Calculated properties

With PBEsol on HSE06 geometries, we obtain for a Ti-on-Al substitution complexed with an Y-on-Al substitution in 2H-aluminum nitride (charge -1, spin 1, about Cs symmetry, nucleus: Al with 4 N at 1.81 to 1.92 Å, 3.32 Å from the atom with the most spin, mean of 2 alike) a Voronoi spin population of the atom of 0.014 electrons.

Calculations on a Cl atom (bonded to Si) of intact adsorbed SiHCl3 on hydroxylated anatase TiO2(001), with 4.7 terminal OH per nm² (coverage 0.78 per nm²) with r²SCAN+rVV10 (remark: the real surface's full reconstruction is left out) yield a r(Cl-Si) of 2.05 angstrom and a height h above the top non-H atom of the adsorbate-free slab of 1.8 angstrom.